{"compound": "ZrTa₂Zn", "space_group": "Pmma", "method": "DFT (r2SCAN)", "calculated energy gap [eV]": 0.0}
{"compound": "Ca2SnS4", "space_group": "P21/m", "method": "r2SCAN+rVV10", "calculated energy gap [eV]": 0.8, "experiment": "Ca2SnS4 (orthorhombic): band gap 2.32 eV"}
{"compound": "HgSeS₃", "space_group": "P3₁", "method": "hybrid DFT (HSE06)", "calculated energy gap [eV]": 2.4}
{"compound": "Ti2GeWN6", "space_group": "Pc", "method": "DFT (r2SCAN)", "calculated energy gap [eV]": 0.0}
{"compound": "BeNiHfS₄", "space_group": "Pnma", "system": "non-spin-polarized", "method": "r2SCAN+rVV10", "calculated energy gap [eV]": 0.0}
{"compound": "Ga7C", "space_group": "C2/m", "method": "DFT (r2SCAN)", "calculated energy gap [eV]": 0.0}
{"compound": "BiCrGeO₅", "space_group": "P2₁/c", "method": "r2SCAN+U+rVV10", "calculated energy gap [eV]": 2.2}
{"compound": "NiFeO₂(OH)₂", "space_group": "Cc", "method": "r2SCAN+U", "calculated energy gap [eV]": 0.2}